First-principles data

1. the aqueous cleavage of the Sn-O bond of Sn(OH)2F-OSn(OH)3 (a cluster model of SnO2) by HF, 3 further explicit waters, etchant at 1 mol/L, a path on which the metal first binds the new group: r²SCAN-D4/SMD//B3LYP-D4 (remark: this method missed its lab check; includes the metal's uptake of water; the metal may hold too few waters; forms with a further bridge, which can be much lower, were left out) ΔG(INT) relative to isolated reactants (bond unbroken, new metal-bound group other than H₂O, T = 25 °C) -142.0 kJ/mol, G(TS2) − G(separated reactants) for Sn–O bond breaking with H transfer at 25 °C -86.1 kJ/mol
2. aqueous B(OH)2-OSi(OH)3 + H2O reaction with HF assistance (B-O cleavage, borosilicate glass cluster model), associative pathway, 3 additional explicit waters, etchant concentration 1 mol/L: LC-ωPBE-D3(BJ)/SMD//B3LYP-D4 (remark: this method missed its lab check) Gibbs energy of the addition intermediate at 25 °C measured from the isolated reactants 37.1 kJ/mol
3. reaction SiH2(SiH3)-SiH3 + F⁻ (Si-Si cleavage, aqueous, Si cluster model), etchant at 1 mol/L, no additional explicit waters, associative path: ωB97M-V/C-PCM//B3LYP-D4 (remark: this method missed its lab check; with so few waters the separated reactants lie too high, so the etchant seems too reactive) Gibbs energy of the addition intermediate at 25 °C measured from the isolated reactants -28.7 kJ/mol, product-complex free energy at 25 °C, referenced to the free reactants 14.7 kJ/mol
4. neutral Ga–As bond hydrolysis in Ga(OH)2(H2O)–AsH2 (GaAs cluster model) in water, hydrolysis pathway, in pure water, 4 extra water molecules treated explicitly: ωB97M-V/C-PCM//B3LYP-D4 (remark: this method missed its lab check; includes the metal's uptake of water; the metal may hold too few waters) ΔG(intermediate) vs. separated reactants (bond intact, no new ligand on the metal except H2O, 25 °C) 16.9 kJ/mol
5. aqueous HF plus HCl cleavage of the Si-O bond at Si(OH)2-O in the strained SiO2 ring model Si(OH)2O(SiH2O), extra explicit H2O: 3, etchant: 1 mol/L, preassociated, mechanism: associative: r²SCAN-D4/SMD//B3LYP-D4 (remark: this method missed its lab check; a structure keeps a stray imaginary mode) Gibbs energy of the addition intermediate at 25 °C measured from the isolated reactants -24.5 kJ/mol
6. aqueous cleavage of the Si-O bond of SiF3-OSO2OH (a cluster model of SiO2 in sulfuric acid) by HF, associative pathway, 3 additional explicit waters, etchant concentration 1 mol/L: ωB97M-V/C-PCM//B3LYP-D4 (remark: this method missed its lab check) Gibbs energy of the addition intermediate at 25 °C measured from the isolated reactants -44.0 kJ/mol, product-complex free energy at 25 °C, referenced to the free reactants -35.6 kJ/mol
7. the aqueous cleavage of the Si-H bond of Si(SiH3)2F-H (a cluster model of silicon) by OH⁻ with N(CH3)4⁺, 3 further explicit waters, etchant at 1 mol/L, its parts already together, associative path: r²SCAN-D4/SMD//B3LYP-D4 (remark: this method missed its lab check) Gibbs energy of the addition intermediate at 25 °C measured from the isolated reactants -20.6 kJ/mol, free energy of the second transition state (Si–H bond breaking with 2 hydrogen transfers) with respect to the isolated reactants at 25 °C 10.1 kJ/mol, product-complex free energy at 25 °C, referenced to the free reactants -101.2 kJ/mol
8. Ta-O bond breaking by HBr(aq) in Ta2O5 modeled as a TaO(OH)2-OTaO(OH)2 cluster, route starting with metal binding of the new group, in 1 M pre-associated etchant with 3 extra explicit solvent waters: ωB97M-V/C-PCM//B3LYP-D4 (remark: this method missed its lab check; includes the metal's uptake of water; the metal may hold too few waters; forms with a further bridge, which can be much lower, were left out) ΔG(INT) relative to isolated reactants (bond unbroken, new metal-bound group other than H₂O, T = 25 °C) -132.5 kJ/mol